[HISS] C6H5IN2 (P-1) (remark: doubtful): mean electron effective mass = 4.68 electron masses
[r2SCAN+rVV10] C4Cl3CoO4Si (R3), +1.5% [11-20] uniaxial strain, lateral dimensions fixed: mean electron effective mass = 7.10 electron masses
[vdW-DF-C09] intermetallic NaBaHgBi (F-43m), +0.5% biaxial strain parallel to (111) (remark: doubtful): mean electron effective mass = 0.31 electron masses
[WC] Mg4HgS2Te3 (Cm): mean electron effective mass = 0.18 electron masses